Computed values

SiHCl₃ adsorbate on Mo₅Si₃(110), Si-terminated
functional: rev-vdW-DF2
shortest H-Mo distance (adsorbate H, surface Mo): 2.15 Å
Cl–Si bond length in the adsorbate: 2.04 Å
Si–H bond length in the adsorbate: 1.50 Å

atomic H on NH-precovered Mo(110) (7.1 NH/nm²), lateral cell area: 1.12 nm²
functional: rev-vdW-DF2
remark: the layer has a lower arrangement that the search missed; the search may have missed a lower arrangement of the layer
shortest H-Mo distance (adsorbate H, surface Mo): 1.93 Å